Within DFT (r2SCAN), AlGa2InO6 in P-1, No. 2 is found to have a theoretical E_gap of 3.03 eV.
melilite-type CoCa2Si2O7 was studied in r2SCAN+U, where its shear modulus equals 34 GPa and its Young's modulus E equals 92 GPa.
Within DD-r2SCANH, C4S2F12 in P21/c is found to have an offset of the lowest direct gap above the band gap computed with DD-r²SCANH of 0.00 eV.
Within DFT (r2SCAN), Co5BaP3 in Cmcm, No. 63 is found to have a K_0 of 153 GPa.
anti-K2NiF4-type Ba4Sb2O was studied in AFQMC on cohesion (with the RPA's size correction), where its E_coh (AFQMC) equals 4.00 eV atom⁻¹ and its relative correlation contribution to the cohesive energy equals 40 %.
Within the RPA on formation and cohesion (on r2SCAN's orbitals), As2TeSe2 in P21/c, No. 14 is found to have a formation energy from exact exchange plus RPA correlation (EXX+RPA) of -0.11 eV atom⁻¹ and a cohesive energy in the random-phase approximation of 2.63 eV atom⁻¹.
Within DFT (r2SCAN), Mn3N(10-10) surface in P6322, No. 182 is found to have a surface energy σ of 1.48 J m⁻².
Within r2SCAN+U, rutile MnF2 in P42/mnm, No. 136 is found to have a shear modulus of 30 GPa and a Young's modulus E of 80 GPa. As measured, it has a shear modulus of 31.65 GPa (rutile, 300 K, Hill average of single-crystal constants, pulse ultrasonic).
Within DFT (r2SCAN), stannite-type SnHgCu2Se4 is found to have a net magnetization of 0.00 μ_B/atom.
Within DFT (r2SCAN), GaAu3Mg2(11-20) surface in P-3m1, No. 164 is found to have a vacuum work function of 4.31 eV.
Ca2BN2F in Pnma was studied in DFT (r2SCAN), where its formation energy from the elements equals -2.10 eV atom⁻¹.
Within DFT (r2SCAN), Zn9Cu2Ca(210) surface in I41/amd, No. 141 is found to have a surface energy σ of 1.13 J m⁻².